Computed values

When tricarbonyl(trimethylenemethane)ruthenium adsorbed on (101) surface of α-cristobalite SiO<sub>2</sub> with 4.9 Si–H bonds per nm² (1.63 nm² cell) is calculated with transition-state theory on HSE06-D3(BJ)//r2SCAN+rVV10 (remark: not checked against measurements), the log10(k<sub>des</sub>/s⁻¹) for molecular desorption at 150 °C is 12.3.